compound	symmetry	system	method	remark	result
wurtzite-stannite Cu₂HgSiS₄	-	Au_Hg, 1 in 4	DFT (LDA)	doubtful: it includes the strain energy of another functional's geometry	substitution energy 0.8 eV
Cd₃HgSe₄	Pm, monoclinic	neutral Cd_Hg, under -1.2% of biaxial strain in the (100) plane ({0001} on the underlying hexagonal axes), 32-atom cell	HSE06@PBE	-	computed widest gap near the Fermi level 1.170 eV; computed gap between filled and empty levels 1.170 eV
MgSc2In	C2/m	-	DFT (r2SCAN)	-	elastic Debye temperature 367.2 K
CsMg₂Zn₂As₃	Pmmm, orthorhombic	neutral V_Mg, 32-atom cell, from the pure elements	hybrid DFT (HSE06)	doubtful: it includes the strain energy of another functional's geometry	formation energy 3.3 eV
ZrS₂	-	N_S in a sheet, 1 in 24	DFT (LDA)	doubtful	work function 7.0 eV
Ti₂NiAl₃ (10-10) surface	P6₃/mmc, hexagonal	4.4 Å film	PBEsol+DMFT	-	largest lasting moment of a d shell in the paramagnet 0.518 μB; largest instantaneous moment of a d shell 1.717 μB; mass enhancement of the quasiparticles 1.431
Ba₃SiO	Imma, orthorhombic	H_O, 1 in 6	AM05	-	computed gap between filled and empty levels 0.000 eV
MgZrNi₂	Amm2, orthorhombic	-	PBEsol+DMFT	-	largest lasting moment of a d shell in the paramagnet 0.042 μB; largest instantaneous moment of a d shell 0.983 μB; mass enhancement of the quasiparticles 1.131
CoTi₂S₄ (0 0 1) surface	C2/m, monoclinic	10.2 Å film	SevenNet-l3i5 (machine-learned potential)	-	surface energy 1.3 J/m²
KGaSe2	C2/c	(001) surface, 5.4 Å film	DFT-PBEsol	-	electron affinity 2.7 eV
Ti₂NiAl	I4/mmm, tetragonal	neutral V_Ni, 32-atom cell	optPBE-vdW	-	density of states within about 0.4 eV of the Fermi level 1.101 states/eV per atom
Mg₂CdS₂Se (0 1 0) surface	Cmc2₁, orthorhombic	7.1 Å film	hybrid DFT (HSE06)	-	surface energy 0.5 J/m²
Ba₂Hf₃O₈	C2/m, monoclinic	-	DFT (r2SCAN)	-	shortest distance between two atoms 2.040 Å
RbKCuAs	P2₁/m, monoclinic	Ca_Rb, 1 in 8	DFT (r2SCAN)	-	computed widest gap near the Fermi level 1.306 eV; computed gap between filled and empty levels 0.000 eV
Pd₃In₂As	Cmc2₁, orthorhombic	-	PET-OMat-S (machine-learned potential)	without LO-TO splitting	highest zone-center phonon frequency 228 cm⁻¹
SrPb₂F₆ (0 0 1) surface	Immm, orthorhombic	12.4 Å film	hybrid DFT (HSE06)	-	electron affinity 1.6 eV